Simulation summary

GFN1-xTB (tight binding) gives the As_{Ge} defect in 2H-Si0.5Ge0.5 (with 12.5% arsenic) a computed max. energy gap near E_F of 0.476 eV and a computed occupied-unoccupied gap of 0.000 eV. In the lab, Si0.5Ge0.5 (alloy, amorphous) shows an optical gap of 1.43 eV (film, hydrogenated a-Si,Ge:H, about 50 at.% Ge, magnetron sputtered, Tauc plot).

DFT-PBEsol gives tetragonal perovskite BaPbO3 an a-axis length of 5.987 angstrom, a unit-cell edge length c of 8.723 angstrom, a D_calc of 8.339 g/cm³, an average nearest-neighbor distance ⟨d_NN⟩ of 2.284 angstrom and a mean separation ⟨d⟩ between lead and its 6 closest neighbors of 2.173 angstrom. In the lab, BaPbO3 (perovskite type) shows a density of 8.352 g/cm³ (X-ray cell volume).